Simulation summary

compound, case, theory, remark, "log10 of the equilibrium fractional coverage by the intact molecule, ignoring reactions (250 °C)"
a-SiO₂ with an OH site density of 4.1 sites/nm², "bis(cyclopentadienyl)cobalt adsorbed on a full inhibitor layer of (dimethylamino)trimethylsilane (bound by SiMe3(NMe2) + H* → SiC3H9* + C2H7N; 2.8 per nm²), less one molecule per cell,, lateral cell area 1.45 nm², under 10 Pa of gas", transition-state theory on optB88-vdW//r2SCAN+rVV10, not checked against measurements; one patch of a glass that a learned potential made; the slab has a lower form; with estimated vibrations, -4.0